crystal	space group	method	remark	energy of mixing from Zr3Pt4As4 and Zr3Pd4As4 in the I-42m structure [meV/atom]
Zr<sub>3</sub>Pd<sub>2</sub>Pt<sub>2</sub>As<sub>4</sub>	No. 42	AM05	doubtful: it includes the strain energy of another functional's geometry	-1.225
Zr<sub>3</sub>Pd<sub>3</sub>PtAs<sub>4</sub>	No. 8	AM05	doubtful: it includes the strain energy of another functional's geometry	-0.865